DFT results

PBEsol on r2SCAN+rVV10 geometries predicts that a shorted capacitor of wurtzite Al0.67Sc0.33N (0001) between Ta-ended TaN(111) electrodes (8 cation planes thick, ordered alloy with zigzag chains of the rarer cation, rock-salt TaN strained to fit the film, abrupt single-domain model, polarized from bottom to top, with one N moved from the film's outermost layer into the electrode at the bottom interface, one per 55 Å², neutral cell) (remark: not checked against measurements; the electrode is strained by up to 5.4%; an electrode reconstructed) has an energy cost of moving the N atom from the film into the electrode of 1.05 eV.